[r²SCAN+rVV10] wurtzite AlN with 4.17% of the anions replaced by P, stress-free, Al48P2N46 cell: static k value perpendicular to the c-axis at fixed strain = 8.09, static dielectric tensor component ε33 at fixed strain = 9.88
[LAK on r²SCAN geometries] amorphous mixed oxide of indium, gallium and zinc in the atomic proportions 5:1:6, In atom (bonded to 5 O; 3.76 Å from the defect) at an O vacancy holding one H (charge +1; as H on metal; the missing O was bonded to 2 In and 2 Zn; nearest metals Zn at 2.2 Å, In at 2.2 Å, Zn at 2.6 Å, Zn at 2.6 Å and In at 2.7 Å) (remark: such values missed their lab check, which had only other elements; a learned potential made the glass): nuclear quadrupole interaction constant C_Q(¹¹⁵In) = 155 MHz
[RPBE] Au-rich antiphase boundary on (1 1 1) with displacement vector 1/2[1 0 0] in fluorite AuAl2 (remark: not checked against measurements): anti-phase boundary energy with μ_Al set to that of elemental aluminum = 0.680 J m-2
[rev-vdW-DF2] Ti(CH3CH(CH2)CH3)(N(CH3)2)2Cl adsorbed on Al-terminated γ-TiAl(110): net charge of the adsorbed species by Bader analysis = -1.78 e, Δφ on adsorption at 1.83 nm² per adsorbate = -0.47 eV, highest adsorbate normal-mode frequency (harmonic approximation) = 3029 cm^-1
[transition-state theory on rev-vdW-DF2 with r²SCAN+rVV10's prefactor] individual Al atom on an uncovered GaN(10-10) substrate (remark: the same calculation in r2SCAN+rVV10 missed its lab check on barriers): Γ_hop per path in the easiest direction at 25 °C = 4.4e+06 s⁻¹, Γ_hop per path in the easiest direction at 100 °C = 6.8e+07 s⁻¹, Γ_hop per path in the easiest direction at 250 °C = 1.5e+09 s⁻¹, Γ_hop per path in the easiest direction at 400 °C = 8.8e+09 s⁻¹
[r²SCAN+rVV10] isolated Mo adatom on Co(0001) covered with 0.25 ML of C (remark: not checked against measurements; a lower site may have been missed; the adatom is metastable, as it's lower once it enters or rearranges the surface; it may sink or react before it hops; the added element's arrangement is assumed): activation energy for adatom hopping along the easiest direction = 0.650 eV
[r²SCAN+rVV10] GeMe4 adsorbed on α-cristobalite SiO2(101) with 4.9 single silanols per nm², coverage 0.61 per nm², intact (remark: this method missed its lab check): adsorption energy E_ads (negative = exothermic) = -0.44 eV
[RPBE ΔSCF on r²SCAN+rVV10 geometries] bare W(110) slab, Cl atom (in C10H9ClHf; bonded to Hf, and to 2 W of the surface) of reacted HfCp2Cl2 (split into C10H9ClHf (on W), H (on W) and Cl (on W)), coverage 0.88 per nm² (remark: not checked against measurements; other products may be lower): core-level Cl 2p3/2 binding-energy shift (relative to Cl bonded to Hf in gaseous HfCp2Cl2, after adding the adsorbate-free surface's work function) = 0.00 eV
[r2SCAN] fluorine interstitial (F_i) in amorphous Ga-Zn oxide with Ga:Zn = 5:1, charge -1, as a fluoride ion, with F bonded to Ga at 1.95 Å, Ga at 2.08 Å, Ga at 2.28 Å (remark: a learned potential made the glass): harmonic wavenumber of the highest localised defect vibration (host immobilised) = 443 cm^-1, q_Bader of that F = -0.81 e
[r²SCAN+rVV10] 3-atom nickel cluster on the (111) surface of silicon, each top Si atom capped by one H, lowest form found, including any reaction with the surface (remark: it reacts with the surface, and a lower structure may well be missing): min. d(Ni–Ni), intracluster = 2.50 Å, closest contact with a surface H atom = 1.54 Å, Σm_Hirshfeld over the cluster atoms (spin only) = 0.0 Bohr magnetons, adhesion energy from a single-point free-cluster reference at the supported geometry (positive if bound) = 8.69 eV
[HSE06] an adatom of Se on free-standing monolayer InSe (remark: the defect holds the carrier little better than the perfect sheet does; the same atoms are lower as another defect; such values missed their lab check): charge-state transition level (+2/+1) referenced to the VBM = -0.59 eV, charge-state transition level (+2/+1) under the CBM = 2.85 eV, ε(+2/+1) − E_vac = -7.02 eV
[ωB97M-V on a saddle from the learned potential OrbMol-v2] gas-phase reaction MoO2Br2 + HOSiH2OSiH2OH → MoO2(OSiH2OSiH2OH)Br + HBr, path: proton relay through the neighboring OH; second reactant: a molecular model of a pair of neighbouring silanols; surface modeled: silica (remark: not checked against measurements; DFT didn't confirm this saddle; the direct proton transfer may be lower): singlet transition-state energy without ZPE relative to the free reactants = 26.1 kJ/mol
[RPBE] an N dangling bond (backed by two Si) near the interface of Si3N4 on Si(001), 4.4 Å into the amorphous Si3N4 from interface 1, total charge 0, reaction: N• + H2 → N-H + H (remark: one path at one site in one model; the products have a lower arrangement; not checked against measurements): reverse activation energy = 0.27 eV
[r2SCAN] BeO (P63mc), slip by 1/3[1-100] on (0001), in the glide set, under 3% tensile strain along the plane's normal, counting the work against that constant stress (remark: not checked against measurements): γus (normal relaxation only) = 1608 mJ/m², u_max/u_slip on the γ-line, with relaxation only perpendicular to the slip plane = 0.5, τ_max (relaxed only along the normal) = 32.83 GPa, γ-surface energy at the full slip vector, atoms relaxed only perpendicular to the slip plane = 62.9 mJ/m²
[r2SCAN] amorphous mixed oxide of indium, gallium and zinc in the atomic proportions 4:2:3, O atom (bonded to 3 In and 1 Zn; 3.63 Å from the defect) at interstitial H (charge -1; as H on metal; nearest metals In at 1.9 Å, Ga at 2.0 Å, Ga at 2.1 Å, Ga at 2.8 Å and Zn at 3.4 Å) (remark: such values missed their lab check; a learned potential made the glass; usually not the lowest form at this charge): NQCC C_Q for ¹⁷O = 1.34 MHz, asymmetry ηQ of the quadrupole coupling tensor = 0.51
[HSE06 (relaxed in HSE06)] N on O's site in amorphous In-Ga oxide (In:Ga = 1:1), at an O site originally bonded to Ga at 1.83 Å, In at 2.11 Å, In at 2.16 Å (remark: a learned potential made the glass; not checked against measurements, and a related check on crystals missed; one site in one model): V_O filling energy per ½N2 (charge 0 vacant, -1 occupied, εF at the CBM, negative if energy is released) = -0.12 eV, V_O filling energy per ½N2 (charge +2 vacant, -1 occupied, εF at the CBM, negative if energy is released) = -0.98 eV